[rev-vdW-DF2] Sc4HfTiIr6 in C2/m (remark: doubtful: it includes the strain energy of another functional's geometry): energy of mixing from Sc2HfIr3 and Sc2TiIr3 in the Cmmm structure = 3.897 meV/atom